{"formula": "elementary reaction SiH2Cl2* → SiH2Cl* + Cl* on Si-terminated WSi2(112) (tetragonal phase) at a preadsorbed Si coverage of 14.5 nm⁻²", "case": "periodic surface cell of 1.24 square nanometres", "xc": "rev-vdW-DF2", "remark": "this method missed its lab check on clean surfaces' barriers; the surface itself rearranges; the layer rearranges into a lower form than its reference; an adsorbed state may be short-lived; the search may have missed a lower arrangement of the layer", "barrier height from the adsorbed reactant to the transition state [eV]": 0.57}
{"formula": "amorphous In-Zn mixed oxide with a molar In-to-Zn ratio of 1:1", "case": "O atom (bonded to 3 In and 1 Zn; 2.58 Å from the defect) at an O vacancy (charge +2; the missing O was bonded to 2 In and 2 Zn; nearest metals Zn at 2.1 Å, In at 2.3 Å, Zn at 2.5 Å, In at 3.0 Å and In at 3.6 Å)", "xc": "LAK on r²SCAN geometries", "remark": "such values missed their lab check; a learned potential made the glass; includes a lasting rearrangement of the glass", "¹⁷O quadrupolar coupling constant C_Q [MHz]": 1.32}
{"formula": "amorphous mixed oxide of indium, gallium and zinc in the atomic proportions 1:3:6", "case": "O atom (of a hydroxyl; neighbours Zn at 2.01 Å (which has 4 O), Zn at 2.01 Å (4 O), Ga at 2.03 Å (5 O); H at 0.997 Å; 1.0 Å from the defect) at interstitial H (charge +1; as a hydroxyl; nearest metals Zn at 2.3 Å, Zn at 2.4 Å, Ga at 2.5 Å, Zn at 2.6 Å and Ga at 2.7 Å), spectral broadening 1 eV, measured ZnO peak used as the energy calibration standard", "xc": "r²SCAN with half a core hole", "remark": "such values missed their lab check; a learned potential made the glass", "oxygen K-edge XAS onset (0.25 Mb cross-section threshold) [eV]": 533.95, "normalized first moment of the O K-edge XAS spectrum over 528–548 eV [eV]": 540.67, "position of the 1st of 2 absorption peaks at the O K edge [eV]": 536.7, "E_peak (O K-edge XAS, 2nd of 2 peaks) [eV]": 540.7}
{"formula": "ZrSiO4", "sg": "I4_1/amd, #141", "case": "La substituting for Zr, μ_tot(q = +1) = 2 μB, μ_tot(q = 0) = 1 μB", "xc": "DD-r²SCAN", "remark": "from an extrapolated curve; such values missed their lab check", "Franck–Condon energy EFC in final charge state +1, from the ground-state geometry of initial charge state 0 [eV]": 1.13, "Huang–Rhys factor on the q = +1 potential energy surface, starting from the q = 0 structure": 25}
{"formula": "amorphous In2O3", "case": "O atom (bonded to 4 In at 2.09 to 2.26 Å), defect-free, quenched sample 6", "xc": "r2SCAN meta-GGA", "remark": "such values missed their lab check; a learned potential made the glass", "¹⁷O quadrupolar coupling constant C_Q [MHz]": 2.17, "electric field gradient asymmetry parameter": 0.73}
{"formula": "TiSi2", "sg": "Cmcm, #63", "case": "Mo substituting for Si, most stable of the symmetry-inequivalent sites, chemical-potential limits from the pure elements or the onset of spontaneous vacancies, other compounds neglected", "xc": "PBEsol on r²SCAN geometries", "remark": "not checked against measurements", "dissolution energy of Mo from bulk Mo (Ti-rich) [eV]": 0.54, "dissolution energy of Mo from bulk Mo (Si-rich) [eV]": 1.55}
{"formula": "SiH3CH3* → SiH2CH3* + H* step on Si-terminated t-MoSi2(112) at a (CH3)3CN precoverage of 2.4 nm⁻²", "case": "periodic surface cell of 1.65 square nanometres", "xc": "RPBE//rev-vdW-DF2", "remark": "not checked against measurements", "reaction energy with each species adsorbed separately [eV]": -0.10}
{"formula": "vapor-phase conversion of Nb(CH3)3F2 and Al(CH3)3 into Nb(CH3)4F and Al(CH3)2F by exchange of ligands", "xc": "r²SCAN-D4//ωB97X-D3(BJ)", "remark": "not checked against measurements", "enthalpy change at 298 K from the separated reactants to the singlet activated complex of step 2 of 2 [kJ mol⁻¹]": 21.6}